Computed values

PBE+D3 gives β-SiC (-2% [110] uniaxial strain) (remark: doubtful) a calculated E_gap of 1.15 eV. As measured, unstrained SiC (3C, F-43m) has a band gap of 2.39 eV (298 K).